Simulation summary

crystal & symmetry & system & method & remark & result \\
\hline
CdZn4S5 & R3m & - & r2SCAN+SOC & - & me* 0.19 m_0 \\
Mo₂Co₅NiAl₄ & I4/mmm & - & EAM (force field) & doubtful: it relaxed to a cell whose proportions differ from the given one's by over 8% & polycrystalline transverse sound velocity 2.280 km s⁻¹; ΘD (elastic) 318.6 K \\
ordered Cd₀.₂Mg₀.₈S₀.₄Se₀.₆ & R3m & - & DFT (PBEsol) & - & lowest zone-centre optic mode frequency (negative when imaginary) 31.80 cm^-1 \\
Mg3AlB8 & P6/mmm & - & DFT (PBEsol) & without LO-TO splitting & highest Γ-point phonon frequency 871 cm^-1 \\
BaIrNiCu & R3m & (0001) biaxial strain, ε∥ = +1.6%, ε⊥ = 0 & HSE06 hybrid DFT & without LO-TO splitting & highest Γ-point phonon frequency 218 cm^-1 \\
Li2Ga & Cmcm & -2% uniaxial strain along [010] & HSE06 hybrid DFT & without LO-TO splitting & highest Γ-point phonon frequency 419 cm^-1 \\
ordered Ta₀.₅Nb₀.₅Pt & C2/m & - & r2SCAN+rVV10 & doubtful: it includes the strain energy of another functional's geometry & excess enthalpy over a mechanical mixture of Pmma NbPt and Pmma TaPt -3.903 meV atom⁻¹ \\
orthorhombic PtSi & - & - & AM05 & - & mean density of states in a window of roughly ±0.4 eV centred on EF 0.247 states/eV per atom \\
CaYS₂ & R-3m & - & PET-OMat-S (machine-learned potential) & - & volume 22.0 Å³/atom \\
ZrSHCl & R3m & ε = +2.4% along [1-100], all other strain components zero & PET-OMat-S+D3(BJ) (machine-learned potential) & - & lowest zone-centre optic mode frequency (negative when imaginary) 177.1 cm^-1 \\
Y₂AuPd & Fm-3m & fixed Y₂RhPd cell & HSE06 hybrid DFT & - & calculated Eg 0.00 eV \\
Ca₃MgPBiI₂ & Pm & - & r2SCAN meta-GGA & doubtful & static k value 12.4 \\